DFT results

Q: What does HSEsol give for a neutral vacant Pd site (Va_{Pd}) (11-fold site) in tetragonal Pd₅CuAs (P4/mmm, no. 123) (28-site supercell)?
A: The density of states within about 0.4 eV of the Fermi level is 0.353 states/eV per atom.

Task: estimate the r²SCAN+rVV10 result for a Ni-on-Cr substitution (Ni_{Cr}) in tetragonal TaNb₂CrN₂ (P4/nmm, no. 129) (on 1 of 8 sublattice sites).
Answer: density of states within about 0.4 eV of the Fermi level 0.546 states/eV per atom

Q: What does LDA give for a Zr-on-vanadium substitution (Zr_{V}) (12-fold site) in monoclinic V₃Mo₃B₄ (C2, no. 5) (on 1 of 9 sublattice sites)?
A: The density of states within about 0.4 eV of the Fermi level is 0.453 states/eV per atom.

Q: What does HSE06 give for a neutral vacant Nb site (Va_{Nb}) in hexagonal ZrNbRh₆ (P6₃/mmc, no. 194) (48-site supercell)?
A: The density of states within about 0.4 eV of the Fermi level is 0.648 states/eV per atom.

Q: What does PBEsol give for Sr substituting for U in USi3 (Pm-3m) (1 in 8)?
A: The density of states within about 0.4 eV of the Fermi level is 0.837 states/eV per atom.

Q: What does SCAN+rVV10 give for trigonal silicon monotelluride (P3̄m1, no. 164) (remark: doubtful)?
A: The density of states within about 0.4 eV of the Fermi level is 0.152 states/eV per atom.

Task: estimate the PBEsol result for a neutral vacant vanadium site (Va_{V}) in tetragonal MgVRu₂ (P4/mmm, no. 123) (32-site supercell).
Answer: density of states within about 0.4 eV of the Fermi level 0.846 states/eV per atom

Q: What does HSE12s give for a neutral In antisite on the Pd site (In_{Pd}) in rhombohedral Sc₄RhPd₂In (R3̄m, no. 166) (32-site supercell)?
A: The density of states within about 0.4 eV of the Fermi level is 0.460 states/eV per atom.

Q: What does r2SCAN give for a P-on-Pt substitution (P_{Pt}) in 1T-platinum ditelluride (on 1 of 9 sublattice sites) (remark: doubtful)?
A: The density of states within about 0.4 eV of the Fermi level is 0.346 states/eV per atom.

Task: estimate the r²SCAN+SOC result for a Br-on-Po substitution (Br_{Po}) in cubic Ra₂CuPoO₆ (Fm3̄m, no. 225) (on 1 of 4 sublattice sites).
Answer: density of states within about 0.4 eV of the Fermi level 0.266 states/eV per atom

Q: What does LDA give for Ca3ZnAl3Ge2 (P31m)?
A: The density of states within about 0.4 eV of the Fermi level is 0.324 states/eV per atom.

Q: What does BLYP give for Si substituting for Ga in Pt2AgGa (P4/mmm) (1 in 8)?
A: The density of states within about 0.4 eV of the Fermi level is 0.257 states/eV per atom.

Q: What does HSE03 give for a neutral vacant Nb site (Va_{Nb}) (site 1 of 2) in hexagonal Nb₄GeC₂Sb (P6̄m2, no. 187) (32-site supercell)?
A: The density of states within about 0.4 eV of the Fermi level is 0.377 states/eV per atom.

Q: What does r2SCAN give for a Cd-on-Ga substitution (Cd_{Ga}) (site 3 of 4) in tetragonal Mg₂ZnGa₉ (P4/mmm, no. 123) (on 1 of 18 sublattice sites)?
A: The density of states within about 0.4 eV of the Fermi level is 0.325 states/eV per atom.

Q: What does r2SCAN give for a Li-on-Pd substitution (Li_{Pd}) (next to 3 In and 9 Pd) in trigonal Pd₂CuIn (P3m1, no. 156) (Li doping level: 25%)?
A: The density of states within about 0.4 eV of the Fermi level is 0.433 states/eV per atom.

Q: What does HISS give for a neutral H interstitial in AuSn2Sb (R-3m) (28-atom cell)?
A: The density of states within about 0.4 eV of the Fermi level is 0.343 states/eV per atom.

Task: estimate the PBEsol result for a neutral interstitial B atom (Bᵢ) in orthorhombic RuRhAl₁₂ (Amm2, no. 38) (28-site supercell).
Answer: density of states within about 0.4 eV of the Fermi level 0.324 states/eV per atom

Task: estimate the HSE12s result for Au substituting for Pd (site 2 of 2) in CaPd6In6 (Immm) (8.33% Au).
Answer: density of states within about 0.4 eV of the Fermi level 0.384 states/eV per atom

Q: What does r2SCAN give for a Cd-on-Sc substitution (Cd_{Sc}) in tetragonal ScTa₂Al₄ (I4/mmm, no. 139) (on 1 of 4 sublattice sites)?
A: The density of states within about 0.4 eV of the Fermi level is 0.421 states/eV per atom.

Q: What does MS0 give for GaAl2N2P (P3m1)?
A: The density of states within about 0.4 eV of the Fermi level is 0.035 states/eV per atom.

Task: estimate the WC result for tetragonal Ru₂Ni₃CuAl₆ (P4mm, no. 99).
Answer: density of states within about 0.4 eV of the Fermi level 0.427 states/eV per atom

Task: estimate the optB88-vdW result for fcc Ir (Fm-3m).
Answer: density of states within about 0.4 eV of the Fermi level 0.946 states/eV per atom

Task: estimate the r²SCAN+SOC result for tetragonal VPtGa (I4mm, no. 107).
Answer: density of states within about 0.4 eV of the Fermi level 0.732 states/eV per atom

Task: estimate the rev-vdW-DF2 result for a neutral Ir antisite on the La site (Ir_{La}) in tetragonal LaIrGe₂Si (I4mm, no. 107) (25-site supercell).
Answer: density of states within about 0.4 eV of the Fermi level 0.326 states/eV per atom

Q: What does HSE06 give for a neutral Mg antisite on the Ca site (Mg_{Ca}) (17-fold site) in monoclinic Ca₃Mg₃In₈ (C2/m, no. 12) (28-site supercell)?
A: The density of states within about 0.4 eV of the Fermi level is 0.325 states/eV per atom.

Task: estimate the AM05 result for orthorhombic Fe₂Co₃PtNi₂ (Cmmm, no. 65).
Answer: density of states within about 0.4 eV of the Fermi level 0.936 states/eV per atom, spin polarisation near the Fermi level -51.26 % and largest spin moment on one atom 2.762 μB

Q: What does HSEsol give for a neutral vacant Ta site (Va_{Ta}) (15-fold site) in hexagonal Ta₄Rh₃ (P6/mmm, no. 191) (28-site supercell)?
A: The density of states within about 0.4 eV of the Fermi level is 0.523 states/eV per atom.

Q: What does HSE12 give for tetragonal Ti₅Te₄ (I4/m, no. 87)?
A: The density of states within about 0.4 eV of the Fermi level is 0.524 states/eV per atom.

Q: What does HSE06+D3(BJ) give for an As-on-S substitution (As_{S}) (site 4 of 5) in trigonal ZrMo₃S₅Te₃ (P3m1, no. 156) (on 1 of 20 sublattice sites)?
A: The density of states within about 0.4 eV of the Fermi level is 0.169 states/eV per atom, the spin polarisation near the Fermi level is 14.60 % and the largest spin moment on one atom is 0.206 μB.

Q: What does SOGGA11 give for an O-on-C substitution (O_{C}) (site 2 of 2) in Ta₄AlC₃ MAX phase (O doping level: 4.17%)?
A: The density of states within about 0.4 eV of the Fermi level is 0.350 states/eV per atom.

Task: estimate the r2SCAN result for a C-on-N substitution (C_{N}) in tetragonal Ca₂IrInN (P4/mmm, no. 123) (on 1 of 6 sublattice sites).
Answer: density of states within about 0.4 eV of the Fermi level 0.406 states/eV per atom

Task: estimate the r2SCAN result for a Se-on-N substitution (Se_{N}) in rhombohedral Zr₆NO (R3̄, no. 148) (on 1 of 4 sublattice sites).
Answer: density of states within about 0.4 eV of the Fermi level 0.589 states/eV per atom